Calculated properties

orthorhombic germanium(II) selenide, substitutional Er on the Ge site
functional: r²SCAN+rVV10
shortest Er–Se bond length, q = +1: 2.84 Å
erbium displacement from the lattice site in the +1 charge state: 0.61 Å